DFT results

formula & space group & functional & result \\
\hline
TlNaCs2Sb2 & Ibam & r²SCAN+rVV10 & electron occupation of the 5p subshell per cesium atom 5.9; VBM-referenced center of mass of the occupied Cs 5p partial DOS -9.64 eV; electron occupation of the 6s subshell per thallium atom 1.4; VBM-referenced center of mass of the occupied Tl 6s partial DOS -6.31 eV; electron occupation of the 6p subshell per thallium atom 1.8; electron occupation of the 5s subshell per antimony atom 1.7 \\
C8H6BCl2N & P-1 & r²SCAN+rVV10 & average QTAIM charge of C -0.05 e; average QTAIM charge of H 0.08 e; average QTAIM charge of B 2.07 e; average QTAIM charge of N -1.59 e; average QTAIM charge of Cl -0.29 e \\